Task: estimate the PBEsol result for the (112̄0) facet of sodium thulium sulfide (NaTmS₂) [#166] (3.9 Å slab).
Answer: work function 5.15 eV

Task: estimate the SG4 result for neutral antisite molybdenum on the titanium sublattice (Mo_{Ti}) in TiMoNi₂Al₄ intermetallic [#25] (32-atom simulation cell).
Answer: density of states within about 0.4 eV of the Fermi level 0.609 states/eV per atom

Task: estimate the r²SCAN result for V₄InC₂As [#187].
Answer: lattice constant a 3.055 Å and lattice constant c 12.39 Å

Q: What does r²SCAN give for neutral antisite silicon on the copper sublattice (Si_{Cu}) in erbium copper silicide (ErCuSi) [#194] (supercell size: 24 atoms, reference: pure elements) (remark: doubtful: it includes the strain energy of another functional's geometry)?
A: The formation energy is -1.70 eV.

Task: estimate the OFR2 result for Nb3VRh4In2 [Amm2] (remark: doubtful: the average over energy may be far from the value at the Fermi level itself, and can even change the other way).
Answer: density of states within about 0.4 eV of the Fermi level 0.830 states/eV per atom

Task: estimate the rVV10 result for substitutional yttrium on the zirconium site (Y_{Zr}) in HfZrCu₂Sn₄ intermetallic [#99] (substitution level 1/4).
Answer: density of states within about 0.4 eV of the Fermi level 0.426 states/eV per atom

Task: estimate the PET-OMAD-S (machine-learned potential) result for ZnHg₃S₂TeSe [#44].
Answer: highest zone-centre vibration of the computed cell 261.1 cm⁻¹

Q: What does r²SCAN give for the neutral barium vacancy (V_{Ba}) in BaPtZn₄ intermetallic [#51] (24-atom simulation cell)?
A: The mean outward shift of the defect site's first shell of neighbours is -0.206 Å and the largest shift of a host atom is 0.559 Å.

Q: What does TM give for a 2D sheet of LiH₂N?
A: The electron affinity is 2.98 eV.

Task: estimate the HSE06 result for the (112̄0) facet of NiCuAl₃ intermetallic [#160] (6.9 Å slab).
Answer: calculated band gap 0.00 eV

Task: estimate the HSEsol+SOC result for the (100) facet of NbAu intermetallic [#67] (5.4 Å slab) (remark: doubtful: it includes the strain energy of another functional's geometry).
Answer: surface energy 2.10 J/m²

Task: estimate the SevenNet-0 (machine-learned potential) result for cadmium gallium hafnium oxide (CdGa₂HfO₆) [#164].
Answer: volume 12.2 Å³ per atom